First-principles data

1. GeSi$_3$ [P$\bar{4}$m2], I incorporated on the Ge sublattice, atomically ordered alloy: r2SCAN (remark: may be far off, from a poor partition) QTAIM charge of the I atom with the defect in the +2 charge state -0.30 e, QTAIM charge of the I atom with the defect in the +1 charge state -0.29 e, QTAIM charge of the I atom with the defect in the 0 charge state -0.33 e